Calculated properties

compound	space group	theory	V/N [Å³ per atom]
Cr₅Se₆S₂	P3̄m1	r2SCAN	19.9
AlHg₂AgS₄	I4̄	r2SCAN+rVV10	23.2
ZnAl2Si	P4/mmm	r2SCAN+rVV10	15.1
InPd	Pm3̄m	r2SCAN	17.4
TaOsSr₂O₆	C2/m	r2SCAN	12.7
Sr4Nb3O10	I4/mmm	r2SCAN	13.8
D019 Ti3In	P63/mmc	r2SCAN	18.0
GaFeMn	Pnma	r2SCAN	13.2